Within r2SCAN, ordered Ta0.5Nb0.5Ir (space group P4/mmm, no. 123) is found to have a nearest neighbours (Ta–Ir) of 2.78 Å and a nearest neighbours (Nb–Ir) of 2.81 Å.
Within r2SCAN with spin–orbit coupling, Fe3 Hf4 Pd1 (space group Pmmm, no. 47) is found to have an orbital moments (spins along c, Pd) of 0.007 μB and an orbital moments (spins along a, Pd) of 0.015 μB.
Ga1 Pd3 Si4 Y2 (space group P-4m2, no. 115) was studied in r2SCAN, where its colour CIELAB (L*) equals 75, its colour CIELAB (a*) equals 0.00, its colour CIELAB (b*) equals 1 and its colour CIELAB (C*) equals 1.
ordered AgIn1.5Ga4.5 (space group Immm, no. 71) was studied in r2SCAN, where its plasma frequency equals 6.17 eV, its rms Fermi velocity equals 9.67 ×10⁵ m/s, its resistivity times mean free path equals 13.2 ×10⁻¹⁶ Ω m², its lowest plasma frequency equals 5.38 eV, its highest plasma frequency equals 7.02 eV and its resistivity times mean free path along best axis equals 10.6 ×10⁻¹⁶ Ω m².
At1 Br7 Cs2 (space group I4/mmm, no. 139) was studied in r2SCAN shifted to the HSE06 gap with spin–orbit coupling, where its refractive index at 589 nm (across c) equals 3.37 and its refractive index at 589 nm (along c) equals 3.96.
Cr1 Cu1 O6 Pt1 (space group P-31c, no. 163) was studied in r2SCAN, where its site moments (Cu) equals 0.87 μB, its site moments (Pt) equals 0.25 μB, its site moments (Cr) equals -1.46 μB and its site moments (O) equals 0.25 μB.
Within r2SCAN, Ag1 Au1 In3 Pt1 Y3 (space group P-6, no. 174) is found to have a bulk modulus of 92 GPa.
Within r2SCAN, CaGa2TeO6 (space group C2/c) is found to have a mean Bader basin volume (Ca) of 11.7 Å³, a mean Bader basin volume (Ga) of 9.0 Å³, a mean Bader basin volume (Te) of 16.0 Å³ and a mean Bader basin volume (O) of 14.8 Å³.